Computed values

r²SCAN gives AlB2N3 (P3m1) (remark: doubtful: the average over energy may be far from the value at the Fermi level itself, and can even change the other way) a density of states within about 0.4 eV of the Fermi level of 0.170 states/eV per atom.
GGA-PBEsol gives Nb5Ti3N8 (P2/m) (-1% axial strain in the [010] direction) (remark: doubtful: the average over energy may be far from the value at the Fermi level itself, and can even change the other way) a density of states within about 0.4 eV of the Fermi level of 0.444 states/eV per atom.
GGA-PBEsol predicts that Pd4Au3Ag2In3 (P-3m1) has a density of states within about 0.4 eV of the Fermi level of 0.333 states/eV per atom.
GGA-PBE predicts that V3Al2N (P4132) has a density of states within about 0.4 eV of the Fermi level of 0.593 states/eV per atom.
LDA gives V13Ni3 (P4/mmm) a density of states within about 0.4 eV of the Fermi level of 1.227 states/eV per atom.
rSCAN predicts that Pt4GeSi3 (Pmc21) has a density of states within about 0.4 eV of the Fermi level of 0.230 states/eV per atom.
GGA-PBE predicts that Au2CuSn3 (P63/mcm) has a density of states within about 0.4 eV of the Fermi level of 0.376 states/eV per atom, a shear modulus (Hill average) of 28.37 GPa, a Young's modulus (Hill average) of 75.51 GPa, an elastic constant C11 of 103.4 GPa, an elastic constant C12 of 61.88 GPa and an elastic constant C13 of 48.02 GPa.
GGA-PBEsol predicts that In2AlN2As (Pm) (+0.8% isotropic strain within the (010) plane) has a density of states within about 0.4 eV of the Fermi level of 0.136 states/eV per atom, an energy relative to the unstrained cell of 1.293 meV/atom and a mean in-plane stress, positive in tension of 1.301 GPa.